r²SCAN gives a neutral Al antisite on the Co site (Al_Co) in Al5CoCu3Ni (space group P4mm, tetragonal) (40-atom cell, μi = μi(pure element)) an E_f of 2.27 eV.
HSE predicts that the neutral O vacancy (V_O) (site 2 of 2) in Cr2NiO6Ti (space group R3, rhombohedral) (supercell of 40 atoms) (remark: doubtful: the run may have ended in a false, metastable or unconverged electronic or spin state) has a calculated largest gap near EF of 1.172 eV, a calculated gap between the highest occupied and lowest unoccupied levels of 0.816 eV, a total magnetization of the cell of 18 Bohr magnetons and a largest single-site spin moment (m_max) of 3.053 Bohr magnetons.
AM05 gives an Y atom occupying a La lattice site (Y_La) in Al3LaO6 (space group C2/c, monoclinic) (1-in-4 replacement) (remark: doubtful: it includes the strain energy of another functional's geometry) a ΔE_sub of 0.10 eV.
r²SCAN predicts that the (110) surface of TaIrGe (space group F-43m) (6.3 Å film) has an electron work function of 4.44 eV.
GGA-PBEsol gives a neutral native N interstitial (N_i) in Hf3N2Sc (space group P-3m1, trigonal) (supercell of 36 atoms) an electronic density of states near the Fermi level (within about 0.4 eV) of 0.601 states/eV per atom.
HSE predicts that S substituting for Se in Nb3MnSe6 (space group P6322) (1 in 24) has a ΔE_sub of -0.40 eV.
SOGGA predicts that the neutral Zr vacancy (V_Zr) in K2O6TaZr (space group Fm-3m, cubic) (supercell of 40 atoms) has an electronic density of states near the Fermi level (within about 0.4 eV) of 0.771 states/eV per atom.
PET-MAD-S 1.6 (machine-learned potential) gives SrGa2S4 (strontium thiogallate) (space group I422, tetragonal) an average volume per atom of 23.7 Å³ per atom.
LDA predicts that a two-dimensional (2D) nanosheet of HgSe2Sn (space group R3m, rhombohedral) (1-layer) has a calculated direct band gap of 0.351 eV.
HSE predicts that the (100) surface of Al3Ga2InP6 (space group C2, monoclinic) (film 5.9 angstroms in thickness) has a surface energy σ of 0.95 J/m2.
r²SCAN+D3(BJ) predicts that a two-dimensional (2D) nanosheet of GaInSe2 (space group P3m1, trigonal) (1-layer) (remark: doubtful) has a conduction band minimum below the vacuum level of 4.04 eV.
WC gives the (001) surface of MoPd12 (space group Im-3, cubic) (film 3.7 angstroms in thickness) an electronic density of states near the Fermi level (within about 0.2 eV) of 1.340 states/eV per atom.